Calculated properties

crystal & symmetry & system & method & remark & result \\
\hline
4H-SiC & No. 186 & beryllium-for-silicon substitution adjacent to a titanium-for-silicon substitution (BeSi–TiSi), 4H polytype, charge -1, spin 1/2, on the hexagonal site of Si and the quasi-cubic site of Si, about C1 symmetry, nucleus: C with 4 Si at 1.89 to 1.90 Å, 2.96 Å from the atom with the most spin & DD-PBE0 on HSE06 geometries & - & isotropic ¹³C hyperfine coupling a 10.1 MHz; axial ¹³C hyperfine coupling b (A∥ = a + 2b) 6.61 MHz; net spin on the atom (in its Voronoi cell) 0.058 electrons \\
cubic diamond (C) & - & substitutional magnesium atom adjacent to a substitutional oxygen atom (MgC–OC), charge +1, spin 3/2, about Cs symmetry, nucleus: C with 4 C at 1.53 to 1.55 Å, 2.33 Å from the atom with the most spin, mean of 2 alike & HSE06 hybrid DFT & the ground state is unsure & isotropic ¹³C hyperfine coupling a 13.8 MHz; axial ¹³C hyperfine coupling b (A∥ = a + 2b) 1.85 MHz; net spin on the atom (in its Voronoi cell) 0.043 electrons; net s spin on the atom (in its PAW sphere) 0.006 electrons; net p spin on the atom (in its PAW sphere) 0.025 electrons \\